Simulation summary

formula  space group  system  theory  remark  result
amorphous indium-gallium oxide (1:5 In:Ga)  -  O atom (bonded to 2 In and 1 Ga; 2.46 Å from the defect) at interstitial H (charge +1; as a hydroxyl; nearest metals Ga at 2.3 Å, Ga at 2.4 Å, Ga at 2.5 Å, In at 3.1 Å and In at 3.2 Å)  r2SCAN  such values missed their lab check; a learned potential made the glass  ¹⁷O quadrupolar coupling constant C_Q 5.08 MHz; quadrupolar asymmetry 0.80
the asymmetric 40.5° grain boundary (5 -14 3)/(-5 -13 6) (Σ23) in fcc Ir  -  -  PBEsol  not checked against measurements  grain boundary energy (γ$_{gb}$) 2.17 J/m^2
loss of a C atom from CH$_3$C* to the Al/Co-terminated CoAl(110) surface, leaving CH$_3$* + C*  -  -  harmonic transition-state theory on optB88-vdW//rev-vdW-DF2  the same calculation in rev-vdW-DF2 missed its lab check on barriers  200 °C forward rate constant, log10(k/s⁻¹) -4.2; 300 °C forward rate constant, log10(k/s⁻¹) -1.2; 400 °C forward rate constant, log10(k/s⁻¹) 0.9
amorphous hydrogenated silicon carbonitride (a-SiCN:H) containing 39 at.% hydrogen (Si$_{36}$N$_{22}$C$_{28}$H$_{54}$ model)  -  reaction Si-H + H2O → Si-OH + H2 of one molecule with one Si-H bond, at one 1.48 Å bond picked for a low product, with the attacked Si bonded to 2 H, 1 N and 1 C, and the leaving H to 1 Si, at the transition state  r2SCAN+rVV10  the glass is a bond-switching model  net charge on the attacked Si by Bader partitioning 2.89 e; AIM charge on the departing hydrogen atom -0.56 e; atoms-in-molecules (AIM) net charge of the molecule's oxygen -1.32 e; Bader effective charge of the H atom that undergoes transfer 0.49 e
hydrogen-terminated AlN(000$\bar{1}$) surface  -  reaction Ga(CH3)3(g) + H* → Ga(CH3)2* + CH4(g) (exchange with a surface group; the molecule's C atom bonds to the surface group's H atom, and the rest of the molecule stays on the surface) at a surface N atom, θ(H) = 3/4, in-plane cell area 1.00 nm²  rev-vdW-DF2//r2SCAN+rVV10  not checked against measurements  energy barrier measured from the adsorbed state 1.33 eV; apparent activation energy (TS relative to the separated reactants) -0.17 eV; E$_a$,rev (from adsorbed products) 0.68 eV
quartz (silica)  P3$_2$21, No. 154  nearest-neighbor Mg$_{\mathrm{Si}}$–N$_{\mathrm{O}}$ pair, charge 0, spin 1/2, about C1 symmetry, nucleus: O with 2 Si at 1.60 to 1.62 Å, 2.76 Å from the atom with the most spin  r2SCAN on HSE06 geometries  in a test radical the isotropic part was over 25% off the all-electron value  isotropic hyperfine parameter a for ¹⁷O -10.8 MHz; A$_{dip}$(¹⁷O) (A∥ = A$_{iso}$ + 2A_dip) -2.73 MHz
the reaction SiFCH3* → SiCH3* + F* on Co/Si-terminated CoSi(100)  -  -  harmonic transition-state theory on rev-vdW-DF2  this method missed its lab check on barriers  200 °C forward rate constant, log10(k/s⁻¹) 6.6; 300 °C forward rate constant, log10(k/s⁻¹) 7.5; 400 °C forward rate constant, log10(k/s⁻¹) 8.1; 300 °C reverse rate constant per site at unit coverages, log10(k/s⁻¹) 10.5
clean Ru(0001)  -  reaction AlCl3 → AlCl2* + Cl* at a full inhibitor layer of (dimethylamino)trimethylsilane (bound by SiMe3(NMe2) → SiC5H14N* + ½ H2; 1.9 per nm²), surface cell area 1.57 nm²  optB88-vdW//r2SCAN+rVV10  not checked against measurements; the inhibitors move aside, over an unknown barrier  energy of the adsorbed products relative to the separated reactants -1.85 eV
diamond-cubic Ge (Fd-3m) with 3.12% of its atoms replaced by As (1.4×10²¹ cm⁻³)  -  periodic dopants in charge state q = 0, undoped lattice parameters from r2SCAN, w/o SOC, CB edge taken as E$_c$(L)  HSE06 on r2SCAN geometries  not checked against measurements  number of free electrons donated by each dopant atom 1
amorphous multicomponent oxide with In, Ga and Zn cations in a mole ratio of 1:3:2  -  O atom (bonded to 2 In and 2 Zn; 2.83 Å from the defect) at an O vacancy holding one H (charge +1; as H on metal; the missing O was bonded to 1 In, 1 Ga and 1 Zn; nearest metals Zn at 1.8 Å, In at 2.2 Å, Ga at 2.7 Å, Zn at 3.3 Å and Zn at 3.7 Å)  r2SCAN  such values missed their lab check; a learned potential made the glass  ¹⁷O quadrupolar coupling constant C_Q 3.14 MHz; quadrupolar asymmetry 0.27
isolated Mo adatom at the B-type step (triangular microfacet) on Pt(111)  -  -  transition-state theory on RPBE with PBEsol's prefactor  the same calculation in r2SCAN+rVV10 missed its lab check on barriers; the adatom is metastable, as it's lower once it enters or rearranges the surface; the program warned about an electronic state; the prefactor is assumed, and may be tenfold off  interlayer mass-transport rate per path, exchange mechanism, downward, at 25 °C 4e+08 s⁻¹; interlayer mass-transport rate per path, exchange mechanism, downward, at 100 °C 2.7e+09 s⁻¹; interlayer mass-transport rate per path, exchange mechanism, downward, at 250 °C 2.3e+10 s⁻¹; interlayer mass-transport rate per path, exchange mechanism, downward, at 400 °C 7.8e+10 s⁻¹
a Si dangling bond (backed by one Ge, one O and one Si) near the interface of HfO2/SiO2 on Si0.75Ge0.25(001) strained to Si  -  0.6 Å into the Si0.75Ge0.25 from interface 1, the upper (001) face of Si0.75Ge0.25 against SiO2, total charge 0, reaction: Si-H + HCl → Si-Cl + H2  HSE06  one path at one site in one model; not checked against measurements  E$_a$,fwd 2.61 eV; activation energy for the reverse reaction, E$_a$,r 2.05 eV; reaction energy, ΔE 0.56 eV